Crystal, System, Theory, Remark, Computed change in the band gap on doping (between the host-like band edges) [eV]
"heavily tin-doped InAs (F-43m, 1.1×10²¹ dopant atoms/cm³ on 6.25% of the indium sites)", "ordered doping with neutral centers, lattice parameters constrained to undoped r2SCAN+rVV10 values, excluding spin-orbit coupling", LAK on r2SCAN geometries, the same calculation in HSE06 missed its lab check, -0.103
2H-phase WS2 (P63/mmc) with 6.25% substitution of Cl for S (dopant density 2.3×10²¹ cm⁻³), "non-SOC calculation, bulk layered phase, ordered array of charge-neutral dopants, undoped lattice constants from r2SCAN+rVV10", r2SCAN on r2SCAN+rVV10 geometries, the same calculation in HSE06 missed its lab check, -0.147
"heavily boron-doped 3C-SiC (F-43m, doping concentration 1.8×10²¹ cm⁻³, 3.7% Si-site substitution)", "neutral dopants arranged periodically, fixed undoped r2SCAN cell, without spin-orbit interaction", r2SCAN, the same calculation in HSE06 missed its lab check, -0.031
InAs (F-43m) with Te on 1.56% of the As sites (2.8×10²⁰ cm⁻³), "periodic array of neutral dopants, at the undoped r2SCAN+rVV10 lattice, no spin-orbit coupling", r2SCAN, the same calculation in HSE06 missed its lab check, 0.014